First-principles data

gaseous Mo(allyl)(CO)⁻, triplet, anion of: (allyl)(carbonyl)molybdenum | r²SCAN-D4//ωB97X-D3(BJ) (remark: the singlet is spin-contaminated, so the true gap is probably about twice this; a ground state's spin is unsure) | electronic energy of the singlet relative to the triplet: 0.08 eV
gas-phase EI fragmentation MoO2ClBr + e⁻ → [MoOClBr]⁺ + O + 2e⁻ | CCSD(T)//ωB97X-D3(BJ) (remark: not checked against measurements; some of this molecule's thresholds have a large triples correction) | thermochemical threshold energy at 0 K: 15.23 eV
TaN (tantalum nitride) (space group P-6m2, #187), free-standing 0.43 nm thick (0001) film, 3 atomic layers, both faces Ta-terminated, 300 K, current along [1-100] | PBEsol + non-self-consistent spin-orbit coupling on rescaled r²SCAN geometries (remark: not checked against measurements; functionals differ widely on its moments) | ballistic conductance per width: 8.34 G₀/nm | ballistic conductance per cross-sectional area: 1.50 ×10¹⁵ S/m² | ratio to the bulk's ballistic conductance per area: 79.2 | ratio to the bulk's conductivity (at the same constant relaxation time): 66.3
two-HF pathway for Hf–O cleavage in the Hf(OH)3-OHf(OH)3 model of HfO2 in aqueous solution, 3 further explicit waters, etchant at 1 mol/L, its parts already together, a path on which the metal first binds the new group | ωB97M-V/C-PCM//B3LYP-D4 (remark: this method missed its lab check; includes the metal's uptake of water; the metal may hold too few waters; forms with a further bridge, which can be much lower, were left out) | Gibbs energy of the third intermediate relative to the separated reactants (with the bond whole and a new group other than water on the metal, 25 °C): -197.4 kJ/mol | Gibbs energy of the fourth transition state relative to the separated reactants (Hf-O breaks, 25 °C): -185.1 kJ/mol | Gibbs energy of the product complex relative to the separated reactants (25 °C): -243.5 kJ/mol